Simulation summary

According to HSE06, an O atom (bonded to 1 C at 1.49 Å and 2 Al at 1.75 to 2.17 Å; 2.1 Å from the defect's centre; 0.6 Å into the amorphous Al2O3 from the interface at the C face (000-1) of 4H-SiC) at an O vacancy (charge +2; 1.8 Å into the amorphous Al2O3 from the interface at the C face (000-1) of 4H-SiC) in a stack of Al2O3 on 4H-SiC(0001) (remark: one small model of the interface; includes a wider rearrangement of the stack; atoms move off their sites) has an intrinsic-atomic-orbital (IAO) charge of O (ground state) of -0.64 e.
According to HSE06, an O atom (bonded to 2 Si at 1.61 to 1.65 Å with an angle of 148°; 2.2 Å from the defect's centre; 1.1 Å into the amorphous SiO2 from the Si/SiO2 interface at the channel's upper face) at an O vacancy (charge 0; 0.1 Å into the amorphous SiO2 from the Si/SiO2 interface at the channel's upper face) in a stack of (001) silicon with ZrO$_2$ over an interlayer of SiO$_2$ (remark: one small model of the interface) has an intrinsic-atomic-orbital (IAO) charge of O (ground state) of -0.90 e.
At the HSE06 level, an O atom (bonded to 1 H at 0.98 Å and 3 In at 2.19 to 2.28 Å; bonded to the added H; 3.1 Å into the amorphous In2O3 from the interface) at an In vacancy with added 3 H (charge +6; 3.0 Å into the amorphous In2O3 from the interface) in a stack of a-HfO$_2$/a-In$_2$O$_3$ stack (remark: one small model of the interface; includes a wider rearrangement of the stack; an unsure alignment) shows an intrinsic-atomic-orbital (IAO) charge of O (ground state) of -0.74 e.
According to HSE06, an O atom (bonded to 2 Al at 1.76 to 1.84 Å and 1 Ga at 1.80 Å; 2.8 Å from the defect's centre; 0.2 Å into the amorphous Al2O3 from the interface) at an O vacancy with added F (charge +1; 1.2 Å into the amorphous In3GaZn2O8 from the interface) in a stack of a-Al$_2$O$_3$/a-In$_3$GaZn$_2$O$_8$ stack (remark: one small model of the interface) has an intrinsic-atomic-orbital (IAO) charge of O (ground state) of -0.84 e.
At the HSE06 level, an O atom (bonded to 1 H at 0.96 Å and 3 Ga at 1.98 to 2.14 Å; bonded to the added H; 1.3 Å into the β-Ga2O3 from the interface) at interstitial H (charge +1; 0.3 Å into the β-Ga2O3 from the interface) in a stack of non-crystalline SiO$_2$ on the (-201) plane of beta-phase Ga$_2$O$_3$ (remark: one small model of the interface; a lower structure may be missing) shows an intrinsic-atomic-orbital (IAO) charge of O (ground state) of -0.68 e.
According to HSE06, an O atom (bonded to 3 Al at 1.73 to 1.86 Å; 2.4 Å from the defect's centre; 3.4 Å into the amorphous Al2O3 from the interface at the N face (000-1) of GaN) at interstitial H (charge -1; 5.2 Å into the amorphous Al2O3 from the interface at the Ga face (0001) of GaN) in a stack of Al$_2$O$_3$/GaN(0001) stack (remark: one small model of the interface; the glass has partly ordered; atoms move off their sites) has an intrinsic-atomic-orbital (IAO) charge of O (ground state) of -0.93 e.
According to HSE06, an O atom (bonded to 2 Si at 1.63 Å with an angle of 151°; 6.0 Å from the defect's centre; 5.0 Å into the amorphous SiO2 from the other interface) at interstitial H (charge +1; 4.7 Å into the amorphous SiO2 from the interface) in a stack of SiO$_2$ on Si(001) under 1.5% in-plane biaxial tension (remark: one small model of the interface) has an intrinsic-atomic-orbital (IAO) charge of O (ground state) of -0.92 e.
According to HSE06, an O atom (bonded to 3 Al at 1.73 to 1.95 Å; 3.0 Å from the defect's centre; 3.1 Å into the amorphous Al2O3 from the interface) at an O vacancy with added Cl (charge +1; 2.1 Å into the amorphous Al2O3 from the interface) in a stack of a-Al$_2$O$_3$/a-InGaZnO$_4$ stack (remark: one small model of the interface; includes a wider rearrangement of the stack) has an intrinsic-atomic-orbital (IAO) charge of O (ground state) of -0.90 e.